{"compound": "aqueous [WO2F4]³⁻", "system": "distorted octahedral, doublet", "method": "B3LYP-D4/C-PCM with no outer waters", "highest ν_harm [cm^-1]": 832}
{"compound": "aqueous [TeF2(OH)3]⁻", "system": "distorted square pyramidal, singlet", "method": "B3LYP-D4/C-PCM with no outer waters", "highest ν_harm [cm^-1]": 3754}